Calculated properties

compound & symmetry & case & functional & result \\
\hline
Si2CSn & Fmm2 & (100) surface, 12.8 Å film & vdW-DF2 & electron affinity 4.25 eV \\
CoMn$_{8}$(101) & I4/mmm & t$_{film}$ = 9.4 Å & MEAM (force field) & surface energy 1.61 J/m² \\
FeIr2Pd & R-3m & (11-20) surface, 5.4 Å film & vdW-DF & work function 4.68 eV \\
Al$_{5}$InAs$_{6}$ & C2 & In-site Cd, substituted fraction x = 1/4 & PBEsol+D3 & calculated widest gap near the Fermi level 1.354 eV; calculated gap between filled and empty levels 0.000 eV \\